First-principles data

Formula & System & Theory & Remark & Shortest bond from adsorbate C to surface Hf [Å] & Shortest bond from adsorbate H to surface Hf [Å] & Shortest bond from adsorbate Zn to surface O [Å] & Largest change in Zn-C bond length on adsorption [Å] \\
\hline
ZnEt2 adsorbed on fluorinated monoclinic HfO2(001), with 7.6 bridging F per nm² & coverage 0.95 per nm², intact & r2SCAN+rVV10 & one of several forms of this termination; the surface is metastable, as it has a lower form & 2.64 & 2.34 & 2.06 & 0.092 \\